DFT results

gaseous SiH4, name: silane / CCSD(T)//ωB97X-D3(BJ) (remark: not checked against measurements) / adiabatic ionisation energy to the rearranged cation: 10.97 eV
gaseous TMCTS, name: 2,4,6,8-tetramethylcyclotetrasiloxane / r2SCAN-D4//ωB97X-D3(BJ) / adiabatic ionization energy (AIE): 9.08 eV
gaseous AlH2(thf), name: dihydrido(tetrahydrofuran)aluminium / ωB97M-V//ωB97X-D3(BJ) (remark: not checked against measurements) / adiabatic ionization energy (AIE): 4.86 eV
gaseous GaFBr2, name: dibromofluorogallium / B2GP-PLYP-D3(BJ)//ωB97X-D3(BJ) (remark: not checked against measurements) / adiabatic ionization energy (AIE): 10.82 eV / electron affinity at the fixed neutral geometry: 0.65 eV / EA (adiabatic): 1.91 eV / VDE of the anion: 3.14 eV
gaseous CF2CFCF2, name: pentafluoroallyl radical / r2SCAN-D4//ωB97X-D3(BJ) / adiabatic ionization energy (AIE): 7.78 eV
gaseous Cu(acac)(C2H4), name: (acetylacetonato)(ethylene)copper / r2SCAN-D4//ωB97X-D3(BJ) (remark: not checked against measurements) / adiabatic ionization energy (AIE): 7.77 eV
gaseous CoCp(C2H4)2, name: (cyclopentadienyl)bis(ethylene)cobalt / ωB97M-V//ωB97X-D3(BJ) (remark: not checked against measurements; the double hybrid and the other functionals disagree) / adiabatic ionization energy (AIE): 6.28 eV
gaseous YCl(NCO), name: chloro(isocyanato)yttrium / ωB97M-V//ωB97X-D3(BJ) (remark: not checked against measurements) / adiabatic ionization energy (AIE): 6.43 eV
gaseous NH2Cl, name: chloroamine / PBE0-D3(BJ)//ωB97X-D3(BJ) (remark: not checked against measurements) / adiabatic ionization energy (AIE): 9.42 eV / EA_ad (anion is a loosely bound fragment complex): 1.43 eV / vertical detachment energy of the anion (weakly bound fragments): 3.96 eV
gaseous GaCpCl, name: chloro(cyclopentadienyl)gallium / ωB97M-V//ωB97X-D3(BJ) (remark: not checked against measurements) / adiabatic ionization energy (AIE): 6.49 eV
gaseous S2F2, name: disulfur difluoride / r2SCAN-D4//ωB97X-D3(BJ) / adiabatic ionization energy (AIE): 10.13 eV
gaseous TeOF3, name: trifluorooxotellurium / B2GP-PLYP-D3(BJ)//ωB97X-D3(BJ) (remark: not checked against measurements; a ground state's spin is unsure) / adiabatic ionization energy (AIE): 10.90 eV